Calculated properties

Compound & Functional & Remark & Substitution energy (Ag taken from solid Ag, Rh returned to solid Rh) [eV] \\
\hline
substitutional Ag at a site 4.3 Å below the Rh(111) surface & rev-vdW-DF2 & this method missed its lab check on pure metals & 1.19 \\